Calculated properties

With r²SCAN+rVV10, we obtain for the reaction O-Hf(MeCp)2(OMe)* + H2O + H2O → O-Hf(MeCp)2(OH)* + MeOH + H2O (co-reactant's ligand exchange; following O-H* + Hf(MeCp)2Me(OMe) → O-Hf(MeCp)2(OMe)* + CH4; the grafted Hf is bonded to one O of the surface) on α-cristobalite SiO2(101) with 4.9 single silanols per nm² (1.63 nm² cell) (remark: this method missed its lab check on barriers; a higher saddle may lie on the way) a transition-state energy relative to the adsorbed state of 0.84 eV, an ETS relative to separated reactants of -0.42 eV, an activation energy of the reverse reaction starting from the adsorbed products of 0.13 eV and a ΔE‡_overall, largest rise from any state to a subsequent one, desorption step included of 1.60 eV.
Calculations on the reaction GeH3* → GeH2* + H* (decomposition of an adsorbed fragment; the group's H moves to a surface Si atom that is bonded to its site, and its Ge atom bonds to a surface Si atom that is bonded to its site) at neighbouring atoms of two dimers in one row (Si-GeH3 and Si-H) on otherwise bare Si(001)-(2×1) (2.36 nm² cell) with HSE06-D3(BJ)//r²SCAN+rVV10 (remark: r2SCAN+rVV10 missed its lab check on barriers; a state with two lone dangling bonds may have a lower, spin-polarized form; the path was followed in a higher electronic state) yield a forward activation energy of 0.47 eV and an energy barrier of the reverse step of 0.78 eV.